Computed values

rhombohedral Cu₈ZnCoTa₆O₂₄ (space group R-3) / r²SCAN+U / formation energy per atom -2.06 eV atom⁻¹
Sr2PtAs2 (space group Cmc21) / r²SCAN+rVV10 / formation energy per atom -1.18 eV atom⁻¹